Mg4Zn5V6O24 (I-4) by HSE => computed least direct gap 4.72 eV, density 4.14 g/cm³, energy above competing phases 32 meV/atom